Computed values

According to a collision-limit estimate on CCSD(T)//PBE0-D3(BJ), the gas-phase reaction ZnClI → ZnI + Cl (remark: not checked against measurements) has an upper bound on log10(k∞/s⁻¹) at 200 °C of -30.1, an upper bound on log10(k∞/s⁻¹) at 300 °C of -21.9 and an upper bound on log10(k∞/s⁻¹) at 400 °C of -16.1. According to a collision-limit estimate on ωB97M(2)//PBE0-D3(BJ), the gas-phase reaction IrCp(chd) → IrCp + chd (chd: 1,3-cyclohexadiene) (remark: not checked against measurements) has an upper bound on log10(k∞/s⁻¹) at 200 °C of -34.4, an upper bound on log10(k∞/s⁻¹) at 300 °C of -24.8 and an upper bound on log10(k∞/s⁻¹) at 400 °C of -18.0.